{"formula": "reaction Ir(C2H4)2(Cp)* + H* → Ir(C2H4)2* + CpH* on Ir(211) precovered with 5.5 H per nm²", "case": "A = 1.82 nm²", "xc": "optB88-vdW//rev-vdW-DF2", "remark": "the same calculation in rev-vdW-DF2 missed its lab check on clean surfaces' barriers; an adsorbate's ring lies on the surface, and has nearly left its metal; an earlier saddle may be higher", "ΔE‡ from the separately adsorbed reactants [eV]": 0.63}
{"formula": "surface step H2O* + I* ⟶ HI* + OH* on Ni2Al3(10-11) terminated by Al", "xc": "rev-vdW-DF2", "remark": "this method missed its lab check; a lower minimum lies just before the saddle", "ΔE‡ from the separately adsorbed reactants [eV]": 0.80}
{"formula": "reaction Ru(EtCp)(dmpd)* + O* → Ru(cyclo[C(CH2CH3)CCHCHCH])(dmpd)* + OH* on Ru(10-15) precovered with 5.9 O per nm²", "case": "1.69 nm² cell, dmpd: 2,4-dimethylpentadienyl", "xc": "r2SCAN+rVV10//rev-vdW-DF2", "remark": "the same calculation in rev-vdW-DF2 missed its lab check on clean surfaces' barriers; the layer rearranges into a higher form than its reference, and a lower one may exist; the barrier may be far too high, as the path may not begin at the reactant's lowest pose; the search may have missed a lower arrangement of the layer", "ΔE‡ from the separately adsorbed reactants [eV]": 1.66}